Calculated properties

Within r2SCAN, a Ga atom (bonded to 4 O; 3.51 Å from the defect) at interstitial H (charge +1; as a hydroxyl; nearest metals Ga at 2.5 Å, Zn at 2.5 Å, Zn at 2.5 Å, Zn at 2.6 Å and Ga at 3.0 Å) in a-InGaZnO4 (remark: such values missed their lab check; a learned potential made the glass) is found to have a quadrupole coupling C_Q of ⁷¹Ga of 9.4 MHz and a field-gradient asymmetry η of 0.77.